First-principles data

Within transition-state theory on optB88-vdW//r2SCAN+rVV10, the reaction [C4H12NSi]* + Hf(NMe2)4 → NMe2* + [C4H12NSi]Hf(NMe2)3* (Hf(NMe2)4 = tetrakis(dimethylamido)hafnium) at a full inhibitor layer of bis(dimethylamino)dimethylsilane (bound by SiMe2(NMe2)2 → SiC4H12N* + C2H6N*; 1.1 per nm²) on pristine TiN(100) (1.78 nm² slab cell, gas phase at 10 Pa) (remark: not checked against measurements; a higher saddle may lie on the way; an unconfirmed saddle; other bonds change too; the product can fall back, so it assumes a further step that takes 1 s; with estimated vibrations) is found to have a log10 of the net rate per site in s⁻¹, ignoring competing reactions (150 °C) of -29.0, a log10 of the net rate per site in s⁻¹, ignoring competing reactions (250 °C) of -27.4 and a log10 of the net rate per site in s⁻¹, ignoring competing reactions (350 °C) of -26.3.